At the PBEsol+SOC level, Fe3Al in Fm-3m shows a magnetic moment of 1.47 μB/atom. When it is measured, the saturation moment per atom is 1.3 μB.

At the DFT-r2SCAN level, Fe3Pb4 in C2/m shows a magnetic moment of 0.00 μB/atom.

At the DFT-r2SCAN level, FeGePb in Ima2 shows a magnetic moment of 0.85 μB/atom.

According to rVV10, rhenium(VI) fluoride in R-3 (at p = 2 GPa) has a magnetic moment of 0.14 μB/atom.

At the DFT-HSE06 level, CuBi2O6 in C2 shows a magnetic moment of 0.11 μB/atom.

At the HISS level, C4Fe3Mn in Pmm2 (at the lattice parameters of MnFe3B4) (remark: doubtful: a control may not isolate what it is meant to, or may not be quite as described) shows a magnetic moment of 1.10 μB/atom.

According to DFT-PBEsol, Al2Fe3 in Fdd2 (-0.8% biaxial strain parallel to (010)) has a magnetic moment of 1.18 μB/atom.

At the DFT-PBEsol level, MnRuRhGe in F-43m (-3% biaxial strain in the (001) plane, other dimensions held) shows a magnetic moment of 1.00 μB/atom.

According to DFT-r2SCAN, Ni5Rh7 in Pmm2 has a magnetic moment of 0.69 μB/atom.

At the DFT-HSE06 level, Au3CdMn in P2_1/m shows a magnetic moment of 0.91 μB/atom.

According to rVV10, FeCoPd6 in P4/mmm has a magnetic moment of 0.90 μB/atom.

At the DFT-PBEsol level, As2Cr2O5Sc2Sr3 in I4/mmm shows a magnetic moment of 0.00 μB/atom.